DFT results

PrNiO3 (#62) by r2SCAN (remark: 4f levels left out) => calculated E_g 0.00 eV
EuBeGe (P63/mmc) by r2SCAN => heat of formation -0.55 eV per atom
SbSeBr (antimony selenobromide) (#62) by HSE06 => calculated E_g 1.86 eV [measured: band gap = 1.92 eV (single crystal, photoconductivity spectrum)]
K3As7 (#147) by HISS => calculated HISS band gap 2.55 eV, calculated E_g^dir − E_g (HISS) 0.02 eV
LiH2PO4·H2O (P1), gap: HSE06, wavelength: 589, thickness: 500 by r²SCAN+D4 with independent particles and HSE06's gap, at long wavelengths => index of refraction n(λ → ∞) at the independent-particle level 1.52, static birefringence Δn (IPA) 0.061
TiIBr2 (#12) by r²SCAN+U+rVV10 => heat of formation -1.26 eV per atom
TeOF2 (#4) by HSE06 => calculated E_g 5.69 eV
PbFCl-type zirconium oxysulfide by r²SCAN+D4 => heat of formation -2.82 eV per atom
Ti2MoSi6 (#21), compare: mixture by RPBE => V_0 (RPBE) 14.15 A^3/atom, RPBE formation energy -0.504 eV per atom
ZnBePN3 (Cc) by HSE06 => calculated E_g 5.67 eV
Rb2CoCl6 (#225) by r²SCAN+U (remark: the magnetic order is undecided) => maximum local moment m_max 0.13 μ_B, volume magnetization μ_0M 0.05 T, absolute value of the spin polarization at E_F 79 %, ferromagnetic stabilization energy relative to the lowest competing magnetic order 2 meV per magnetic atom
CoOsIr (#156) by PBEsol => maximum local moment m_max 1.57 μ_B, volume magnetization μ_0M 0.02 T, absolute value of the spin polarization at E_F 2 %, ferromagnetic stabilization energy relative to the lowest competing magnetic order -40 meV per magnetic atom
LuOF (lutetium oxyfluoride) (#166) by HSE06+D3 => calculated minimum direct band gap 6.59 eV, density 8.61 g cm⁻³, energy relative to competing phases 122 meV/atom
KOsMoBr6 (P3m1) by r2SCAN => mean atomic volume 32.6 A^3/atom
SiPN3 (Pna21) by r2SCAN => bulk modulus 144 GPa
LiMnFeO3 (#20) by HSE06 => calculated minimum direct band gap 3.02 eV, density 3.91 g cm⁻³
Ag2PdBr6 (P-31m) by r²SCAN+rVV10 => density 5.87 g cm⁻³, energy relative to competing phases 19 meV/atom, cohesive energy per atom 2.54 eV per atom
Rb2NaLaSb2 (#115) by HSE06 => calculated E_g 1.76 eV
CuCrSe2 (copper chromium diselenide) (#160) by PBE => calculated E_g 0.30 eV
P3O4F5 (#36) by r²SCAN+D4 => calculated minimum direct band gap 5.74 eV
ordered InTe0.5S0.5 (#160) by HSE06 => calculated E_g 0.94 eV
Ba2CuUO6 (#87) by r²SCAN+U => heat of formation -2.84 eV per atom
Ho5Tl3 (#140) by r2SCAN (remark: 4f moments left out) => maximum local moment m_max 0.12 μ_B, volume magnetization μ_0M 0.06 T, absolute value of the spin polarization at E_F 59 %, ferromagnetic stabilization energy relative to the lowest competing magnetic order 11 meV per magnetic atom
Tl2CuCoCl6 (#87) by r²SCAN+U => mean atomic volume 23.8 A^3/atom
LuU4N5 (#139) by r2SCAN => density 13.83 g cm⁻³, cohesive energy per atom 6.61 eV per atom, density of states at the Fermi level 0.554 per eV per atom
LiAlO2 (I41/amd) by r2SCAN => density 3.53 g cm⁻³, energy relative to competing phases 31 meV/atom, cohesive energy per atom 5.65 eV per atom [measured: density = 3.51 g/cm³ (δ)]
monoclinic sodium nickel oxide by a test of r²SCAN+U's magnetic order (no splitting calculated) => mean altermagnetic spin-splitting energy calculated with the HSE06 hybrid functional 0.000 eV
LaNb3O6 (#8) by G0W0 with the Bethe-Salpeter equation (from r²SCAN) => lowest direct exciton energy (G0W0+BSE) 2.22 eV, calculated exciton binding energy included in the optical gap 0.14 eV
Ru2FeSn (Fm-3m) by PBE => net spin moment 1.04 μB per atom [measured: saturation moment per atom = 0.825 μB (Heusler, 77 K, in a field of 7 kOe)]
K2CoO2 (#15) by a learned potential, on a structure that the potential relaxed and DFT didn't => mean atomic volume of the structure optimised with a machine-learned potential and not with DFT 19.01 A^3/atom, energy of formation ΔE_f from a machine-learned interatomic potential at the geometry optimized with that potential rather than DFT -1.306 eV per atom, ΔE_MLIP vs. competing phases (MLIP-relaxed, not DFT-relaxed) 83 meV/atom
Sc2ZrAs2Se2 (#14) by r²SCAN+rVV10 => mean atomic volume 22.7 A^3/atom
zinc-blende BePo (F-43m) by HSE06 => calculated minimum direct band gap 2.52 eV